[AM05] KAsF6 (R-3), +3% uniaxial strain along [0001], other dimensions held: theoretical E_gap = 5.52 eV
[r2SCAN meta-GGA] YNiHgSi2 (I-4m2): ρ = 7.775 g/cm³, nearest-neighbor distance averaged over all atoms = 2.543 angstrom, lattice parameter a = 4.076 angstrom, lattice parameter c = 10.40 angstrom, average distance from the Hg site to its 4 nearest neighbors = 2.499 angstrom